| Compound | Symmetry | Method | Remark | Energy relative to the composition-weighted average of Y2BiO2 and Y2AsO2 in their I4/mmm forms [meV per atom] |
|---|---|---|---|---|
| Y4BiAsO4 | Cmmm | DFT-PBEsol | doubtful: the cell and its end members may not have kept one structure | 10.73 |